Ca3Cu4Si2 (010) surface (No. 12), 6.0-Å-thick slab | HSE06 hybrid DFT (remark: doubtful: it includes the strain energy of another functional's geometry) | surface energy per unit area: 1.1 J/m²
LiSi2As3 (Imm2) | DFT (PBEsol) (remark: doubtful: the gap is so narrow that the bands may be crossed or inverted) | computed band gap E_g: 0.0 eV
stannite Cu2SiTe4Zn (No. 121), substitutional vanadium on the Zn site, site fraction 1/5 | r2SCAN meta-GGA | net spin magnetic moment per cell: 3 Bohr magnetons | largest local magnetic moment (spin contribution): 2.702 Bohr magnetons
K4H3F (I4/mmm), (100) surface, 13.7 Å film | DFT (PBEsol) | ionization potential (IP): 3.8 eV
AuCoS2 (No. 166) | WC | computed minimum direct band gap: 0.784 eV
K2SrNiN6O12 (Fm-3), neutral Sr-on-K antisite, 44-atom cell | r2SCAN meta-GGA (remark: doubtful) | net spin magnetic moment per cell: 5 Bohr magnetons
PtCu3 (Pm-3m) | r2SCAN meta-GGA | density of electronic states g(E) within roughly 0.4 eV on either side of the Fermi level: 0.436 states/eV per atom
AgCu2 (No. 139) | EAM (force field) | V/N: 14 Å3/atom
PbCdOCl2 (P21/c), (010) surface, 12.0 Å film | BEEF-vdW (remark: doubtful: it includes the strain energy of another functional's geometry) | surface energy per unit area: 0.2 J/m²
CaCrMnP2 (No. 119), Na_Ca, site fraction 1/5 | MS-B86bl (remark: doubtful: it includes the strain energy of another functional's geometry) | substitution energy E_sub: 1.5 eV
Co2PdPt (No. 129) | EAM (force field) | isotropic shear modulus μ (Hill approximation): 60.97 GPa | polycrystalline Young's modulus (Hill): 166.2 GPa | C11: 311.9 GPa | C12: 140.7 GPa | C13: 182.4 GPa | C33: 211.5 GPa
Mo2V9 (110) surface (No. 12), 4.0-Å-thick slab | r2SCAN meta-GGA | density of electronic states g(E) within roughly 0.2 eV on either side of the Fermi level: 1.010 states/eV per atom
Al3PSb2 (No. 156) | HSE06 hybrid DFT | computed largest energy gap near the Fermi level: 0.970 eV | computed HOMO-LUMO energy gap ΔE_HL: 0.970 eV
In2Te3 (indium(III) telluride) (No. 12), 2D form, layer count 2 | optPBE-vdW | electron affinity χ: 4.3 eV
CdMgSSe (No. 156), In_Mg (next to 4 Se), site fraction 1/8 | r2SCAN meta-GGA | lattice constant a: 4.214 Å | lattice parameter c: 13.67 Å | average distance from the impurity site to the 4 nearest atoms: 2.699 Å | relative change in mean atomic volume: 1.783 %
AgAt (F-43m) | HSE06 hybrid DFT | computed band gap E_g: 1.5 eV
MoSe8Ti2Zr, neutral V_Se (next to 1 Mo and 2 Ti) in a sheet, cell size N_atoms = 24 | DFT (PBEsol) (remark: doubtful) | work function: 5.0 eV
orthorhombic MgGeN2 (Pna21), Ga substituting for Ge, 1 in 8 | BLYP (remark: doubtful: the moment doesn't fit the electron count, so bands are partly filled on this k-mesh) | net spin magnetic moment per cell: 0.803 Bohr magnetons | largest local magnetic moment (spin contribution): 0.154 Bohr magnetons
AlCu (P21/m), (010) surface, 8.0 Å film | vdW-DF-C09 | surface energy per unit area: 1.8 J/m²
CaGe3V (10-10) surface (No. 194), 10.6-Å-thick slab | r2SCAN meta-GGA | work function: 4.1 eV
YSc6N7 (Immm), C substituting for N (site 2 of 4), 7.14% C | DFT-LDA | computed HOMO-LUMO energy gap ΔE_HL: 0.000 eV
RhZn7 (No. 225), Pt_Rh, site fraction 1/4 | OFR2 (remark: doubtful: it includes the strain energy of another functional's geometry) | substitution energy E_sub: -0.1 eV
Ag4Au5Zn4 (No. 2), neutral Au_Ag, 26-atom supercell, referenced to the pure elements | r2SCAN+SOC (remark: doubtful: it includes the strain energy of another functional's geometry) | formation enthalpy: -0.2 eV
IrRu3 (No. 194), Ni_Ru, site fraction 1/18 | r2SCAN meta-GGA | density of electronic states g(E) within roughly 0.4 eV on either side of the Fermi level: 0.867 states/eV per atom